Pd(111) at −2% strain, 300 °C was studied in RPBE harmonic vibrations, where its M-CO stretch of atop CO equals 441 cm⁻¹ and its C-O stretch of atop CO equals 2059 cm⁻¹. Cu/Ir(111) at +1.5% strain, 400 °C was studied in RPBE harmonic vibrations, where its M-CO stretch of atop CO equals 412 cm⁻¹ and its C-O stretch of atop CO equals 2039 cm⁻¹.